When InPd₂Zn in Fm-3m is calculated with DFT-r2SCAN, the E_form is -0.55 eV/atom. When Sn₂Mg₂Se₃Te in Amm2 is calculated with DFT-HSE06 (remark: doubtful: it includes the strain energy of another functional's geometry), the E_form is -0.64 eV/atom. We ran DFT-HSE06 on LiPdSr₂ in P4/mmm and found that its E_form is -0.33 eV/atom. We ran DFT-PBEsol on Zr6CN5 in C2/m (-2% uniaxial strain along [010]) and found that its volume per atom is 11.9 Å3/atom. When C₂₆H₁₂Se₈ in P-1 is calculated with r2SCAN+D3(BJ), the E_form is 0.18 eV/atom. When AlRhPtRu in F-43m (lattice parameters set to RuPtNiAl values) is calculated with rVV10, the ⟨v_F⟩ is 2.060 10⁵ m/s. When GeH₂Br₂ in C2/m is calculated with r2SCAN+rVV10, the volume per atom is 23.7 Å3/atom. We ran DFT-r2SCAN on Ti₂ZrPb₃O₉ in Cm (remark: doubtful) and found that its conduction-band effective mass is 0.95 m0.